We ran r2SCAN on HSE06 geometries on Al_Hf-Ta_Hf in monoclinic hafnia in P2_1/c (charge +1, spin 1/2, about C1 symmetry, nucleus: Ta with 7 O at 1.95 to 2.24 Å, part of the defect, 4.04 Å from the atom with the most spin) (remark: a lower, rearranged state exists) and found that its integrated spin magnetization in the atom's Voronoi volume is -0.001 electrons.